DFT results

| formula | symmetry | system | method | remark | result |
|---|---|---|---|---|---|
| gas-phase dissociative electron attachment e⁻ + Te(NMe2) → Te + NMe2⁻ | - | - | r²SCAN-D4//ωB97X-D3(BJ) | not checked against measurements | thermochemical threshold energy at 0 K 1.39 eV |
| Ti3SiC2 | P6_3/mmc | Co dopant on a Ti site (Co_Ti), energetically preferred site among the inequivalent ones | PBEsol on r²SCAN geometries | not checked against measurements | solution energy (against bulk Co and bulk Ti) 2.65 eV |